Computed values

HfSn3SSe7 (No. 156); HSE06+D3(BJ); lowest ω_opt(Γ) (< 0 if imaginary) 18.62 cm-1
MgAuGaSe3 (No. 8); HSE06 hybrid DFT; calculated minimum vertical band gap 0.763 eV